Simulation summary

Ru2CoCu in P-6m2, No. 187, (11-20) facet, 3.9 Å slab by hybrid DFT (HSE06) -> WF 4.15 eV
Ag5F6 in C2/m, (010) surface, 9.7 Å film by DFT (PBEsol) -> WF 5.57 eV
Ir2Pd3 in R-3m, (10-11) surface, 9.4 Å film by hybrid DFT (HSE06) -> WF 5.04 eV
BaSi2 in C2/m, No. 12, (010) facet, 10.4 Å slab by hybrid DFT (HSE06) -> WF 3.27 eV